Computed values

Calculations on Cd2In2O5 (R3m) with r2SCAN+D3(BJ) yield a calculated band gap of 0.62 eV. With r2SCAN, we obtain for BaScAuSe3 (P21/m, No. 11) a calculated band gap of 0.39 eV. Calculations on Hf2Au3 (P4/nmm, No. 129) with rev-vdW-DF2 yield a calculated band gap of 0.00 eV. Calculations on the (11-20) surface of La2AuZnSi2 (P-6m2) (4.3 Å film) with PBEsol yield a calculated band gap of 0.00 eV. With HSE06, we obtain for the (10-10) face of pentacopper silicide (P-62m, No. 189) (3.8 Å film) a calculated band gap of 0.00 eV. With r2SCAN, we obtain for the (11-20) face of LuTeH (P-6m2, No. 187) (7.7 Å film) a calculated band gap of 1.80 eV. With HSE12s, we obtain for the (10-10) face of Zr3Pt2AuAl3 (P-62m, No. 189) (5.9 Å film) a calculated band gap of 0.00 eV. With r2SCAN+SOC, we obtain for the (010) face of CaAu3Sn3 (P21/m, No. 11) (9.4 Å film) a calculated band gap of 0.00 eV. With HSE06, we obtain for the (001) face of Pd6NiIn5 (Immm, No. 71) (19.4 Å film) a calculated band gap of 0.00 eV. With PBEsol, we obtain for the (101) surface of RhCu4Zn5 (P4/mmm) (11.6 Å film) a calculated band gap of 0.00 eV. With r2SCAN, we obtain for NiPdCu4Zn6 (I4/mmm) a calculated band gap of 0.00 eV. With HLE16, we obtain for CuAg3Cd2Si2Te8 (C2, No. 5) a calculated band gap of 0.97 eV. Calculations on the (10-10) surface of BaAg2Al (R-3m) (7.9 Å film) with r2SCAN+D3(BJ) yield a calculated band gap of 0.00 eV. With r2SCAN, we obtain for the (110) face of Sc2Zr2O7 (C2/m, No. 12) (15.8 Å film) (remark: doubtful: the cells may differ in a second way, such as a distortion that only some of them made, so their differences needn't come from the stated change) a calculated band gap of 4.37 eV. With HISS, we obtain for the (010) surface of RbAgH2Br4 (I222) (12.1 Å film) a calculated band gap of 4.93 eV. With N12-SX, we obtain for the (100) face of BaGaAl (P4/nmm, No. 129) (6.7 Å film) a calculated band gap of 0.00 eV.